{"compound": "Ba2MgCu3Sb4", "space_group": "P-4m2", "method": "r2SCAN+rVV10", "nearest neighbours (Cu–Sb) [Å]": 2.65, "nearest neighbours (Mg–Sb) [Å]": 2.82, "nearest neighbours (Ba–Sb) [Å]": 3.57}
{"compound": "CsMnICl6", "space_group": "C2", "method": "r2SCAN+U+rVV10", "nearest neighbours (Mn–Cl) [Å]": 2.27, "nearest neighbours (I–Cl) [Å]": 2.52, "nearest neighbours (Cs–Cl) [Å]": 3.37}
{"compound": "Zr₂BiSb", "space_group": "P6₃/mmc", "method": "r2SCAN+rVV10", "nearest neighbours (Zr–Sb) [Å]": 2.86, "nearest neighbours (Zr–Bi) [Å]": 3.04}
{"compound": "Sr₁₁Al₄Sn₃", "space_group": "Fm3̄m", "method": "r2SCAN", "nearest neighbours (Al–Al) [Å]": 2.71, "nearest neighbours (Sr–Al) [Å]": 3.47, "nearest neighbours (Sr–Sn) [Å]": 3.52, "nearest neighbours (Sr–Sr) [Å]": 3.88}
{"compound": "YPd3Cu2", "space_group": "P6/mmm", "method": "r2SCAN", "nearest neighbours (Pd–Cu) [Å]": 2.54, "nearest neighbours (Y–Cu) [Å]": 3.07}
{"compound": "LiEuAs₂O₇", "space_group": "P1", "method": "r2SCAN", "nearest neighbours (As–O) [Å]": 1.65, "nearest neighbours (Li–O) [Å]": 2.07, "nearest neighbours (Eu–O) [Å]": 2.22}
{"compound": "δ-Gd₆UO₁₂", "method": "r2SCAN", "nearest neighbours (U–O) [Å]": 2.09, "nearest neighbours (Gd–O) [Å]": 2.25}
{"compound": "Tb₂SiI₂", "space_group": "P3̄m1", "method": "r2SCAN+rVV10", "nearest neighbours (Tb–Si) [Å]": 2.89, "nearest neighbours (Tb–I) [Å]": 3.15}
{"compound": "RhSbS₃", "space_group": "Pnma", "method": "r2SCAN", "nearest neighbours (Rh–S) [Å]": 2.35, "nearest neighbours (Sb–S) [Å]": 2.53}
{"compound": "ZnNiOS", "space_group": "P6₃mc", "method": "r2SCAN", "nearest neighbours (Zn–O) [Å]": 1.86, "nearest neighbours (Ni–O) [Å]": 2.11, "nearest neighbours (Zn–S) [Å]": 2.34}
{"compound": "In₂VBr₅", "space_group": "Fmm2", "method": "r2SCAN+U+rVV10", "nearest neighbours (V–Br) [Å]": 2.34, "nearest neighbours (In–Br) [Å]": 3.20}
{"compound": "Co₃IrTe₈", "space_group": "C2/m", "method": "r2SCAN+rVV10", "nearest neighbours (Co–Te) [Å]": 2.54, "nearest neighbours (Ir–Te) [Å]": 2.63}
{"compound": "Ce₁₁Ni₄In₉", "space_group": "Cmmm", "method": "r2SCAN", "nearest neighbours (Ce–Ni) [Å]": 2.84, "nearest neighbours (Ni–In) [Å]": 2.93, "nearest neighbours (Ce–In) [Å]": 3.25}
{"compound": "Rb3NaAg2Sb2", "space_group": "Pm", "method": "r2SCAN+rVV10", "nearest neighbours (Ag–Sb) [Å]": 2.69, "nearest neighbours (Na–Sb) [Å]": 3.44, "nearest neighbours (Rb–Sb) [Å]": 3.53, "nearest neighbours (Rb–Na) [Å]": 3.60, "nearest neighbours (Rb–Rb) [Å]": 3.68}
{"compound": "Cs₂Rb₄Au₂O", "space_group": "I4/mmm", "method": "r2SCAN", "nearest neighbours (Rb–O) [Å]": 2.67, "nearest neighbours (Cs–O) [Å]": 2.76, "nearest neighbours (Cs–Au) [Å]": 4.00}
{"compound": "RbFeScF₆", "space_group": "C2", "method": "r2SCAN+U", "nearest neighbours (Sc–F) [Å]": 2.01, "nearest neighbours (Fe–F) [Å]": 2.07, "nearest neighbours (Rb–F) [Å]": 2.82}